DFT results

DFT (r2SCAN) run on YLuB4 [P6/mmm] finished: formation energy from the elements = -0.70 eV atom⁻¹
DFT (r2SCAN) run on BeScSi [P63/mmc] finished: formation energy from the elements = -0.63 eV atom⁻¹
DFT (r2SCAN) run on VCrLa2O6 [P21/c] finished: formation energy from the elements = -3.23 eV atom⁻¹
r²SCAN+U run on MnCuF4 [P21/c] finished: formation energy from the elements = -2.41 eV atom⁻¹
r²SCAN+D4 run on (SBrF2)(BF4) [P1] finished: formation energy from the elements = -2.09 eV atom⁻¹
r²SCAN+rVV10 run on Zn3In2S6 [P3m1] finished: formation energy from the elements = -0.81 eV atom⁻¹
DFT (r2SCAN) run on U2Si [I4/mcm] finished: formation energy from the elements = -0.14 eV atom⁻¹
DFT (r2SCAN) run on Sr2SiC4N8 [I-4] finished: formation energy from the elements = -0.63 eV atom⁻¹
DFT (r2SCAN) run on AlAu4 [P-421c] finished: formation energy from the elements = -0.15 eV atom⁻¹
hybrid DFT (HSE06) run on anti-K2NiF4-type Bi2Ca4O finished: formation energy from the elements = -1.62 eV atom⁻¹
r²SCAN+U run on forsterite (Mg2SiO4) [Pnma], no spin finished: formation energy from the elements = -3.16 eV atom⁻¹ [measured: Mg2SiO4 (forsterite, Pnma): formation enthalpy -2178.5 kJ/mol (298 K)]
DFT (r2SCAN) run on Al2ZnBa3Si3 [P-62m] finished: formation energy from the elements = -0.48 eV atom⁻¹
DFT (r2SCAN) run on Ir2ScB2 [Fddd] finished: formation energy from the elements = -0.72 eV atom⁻¹
r²SCAN+U run on CoNiF6 [R-3] finished: formation energy from the elements = -1.91 eV atom⁻¹
hybrid DFT (HSE06) run on Nb3Ba2RbO10 [P1] finished: formation energy from the elements = -2.83 eV atom⁻¹
hybrid DFT (HSE06) run on Be2Sr3O5 [P21/c] finished: formation energy from the elements = -2.81 eV atom⁻¹
rev-vdW-DF2 run on SnGeTe2 [Cm] finished: formation energy from the elements = -0.20 eV atom⁻¹
DFT (r2SCAN) run on Ti2ZrBC2 [Cmcm] finished: formation energy from the elements = -0.91 eV atom⁻¹
DFT (r2SCAN) run on LiRuSi [P4/nmm] finished: formation energy from the elements = -0.40 eV atom⁻¹
DFT (PBE) run on LaBa3Te5 [P63/mcm] finished: formation energy from the elements = -1.59 eV atom⁻¹
DFT (PBE) run on CeNaSi2N4 [I-4] finished: formation energy from the elements = -1.04 eV atom⁻¹
DFT (r2SCAN) run on KZn2PS [I4mm] finished: formation energy from the elements = -0.77 eV atom⁻¹
r²SCAN+rVV10 run on sodium bismuth disulfide [R-3m] finished: formation energy from the elements = -0.89 eV atom⁻¹
r²SCAN+rVV10 run on Fe2TeO6 [Cm] finished: formation energy from the elements = -1.43 eV atom⁻¹
r²SCAN+U run on Ni9O10 [P-1] finished: formation energy from the elements = -1.12 eV atom⁻¹
r²SCAN+U run on VTcCl4F2 [C2/m] finished: formation energy from the elements = -1.74 eV atom⁻¹
DFT (r2SCAN) run on ordered CsGa0.5Al0.5H2 [Amm2] finished: formation energy from the elements = -0.29 eV atom⁻¹
r²SCAN+U+rVV10 run on delafossite copper(I) ferrite finished: formation energy from the elements = -1.26 eV atom⁻¹ [measured: formation enthalpy -512.9 kJ/mol (298 K)]
DFT (r2SCAN) run on AgPd4Gd [F-43m] finished: formation energy from the elements = -0.54 eV atom⁻¹
r²SCAN+rVV10 run on PaCI [Pmmn] finished: formation energy from the elements = -0.81 eV atom⁻¹
DFT (PBE) run on Ba3I5Cl [P21/m] finished: formation energy from the elements = -1.93 eV atom⁻¹
DFT (r2SCAN) run on Pb4Cd3Mg2 [Cmme] finished: formation energy from the elements = -0.02 eV atom⁻¹